{"compound": "tetragonal Ti5Nb2Au", "space_group": "I4/mmm, #139", "system": "neutral titanium vacancy (next to 2 Au, 4 Nb and 2 Ti), 32-site supercell, all Δμ = 0 relative to the elemental phases", "method": "DFT (PBEsol)", "formation enthalpy [eV]": 1.95}
{"compound": "orthorhombic LiCaBi", "space_group": "Pnma, #62", "system": "(100) face, 11.5 Å thick film", "method": "r2SCAN meta-GGA", "E_surf [J/m2]": 0.87}
{"compound": "hexagonal Ti3Rh2In3", "space_group": "P-62m, #189", "method": "optPBE-vdW", "density of states within about 0.4 eV of the Fermi energy [states/eV per atom]": 0.694}
{"compound": "cubic Fr2ScInCl6", "space_group": "Fm-3m, #225", "system": "(110) face, 11.6 Å thick film", "method": "PET-MAD-S 1.6 (machine-learned potential)", "E_surf [J/m2]": 0.17}
{"compound": "CsK2InCl6", "space_group": "R3", "system": "neutral In vacancy, 40-atom cell", "method": "HSE06 hybrid DFT", "mean outward NN displacement Δr around the defect [Å]": -0.031, "maximum displacement of a host atom from its unrelaxed position [Å]": 1.505}
{"compound": "CaTlInPbBr6", "space_group": "R3", "method": "DFT-LDA", "remark": "doubtful", "CBM effective mass [m_e]": 1.13}
{"compound": "MgNi2In", "space_group": "P4/mmm", "system": "neutral Ni vacancy, 32-atom cell, from the pure elements", "method": "r2SCAN meta-GGA", "formation enthalpy [eV]": 0.10}
{"compound": "tetragonal Y2ScRh3", "space_group": "P4/mmm, #123", "system": "magnesium at the scandium position, on 1 of 4 sublattice sites", "method": "DFT (PBEsol)", "density of states within about 0.4 eV of the Fermi energy [states/eV per atom]": 0.426}